r²SCAN gives the (100) surface of tetragonal HfPt2Si2 (hafnium platinum silicide) (I4/mmm) (3.9 Å thick) a surface energy γ of 1.5 J/m^2. PET-OMAD-S (machine-learned potential) gives cubic CuZnAs (copper zinc arsenide) (F-43m) (remark: without LO-TO splitting) a highest optical phonon frequency at Γ of 190 cm⁻¹.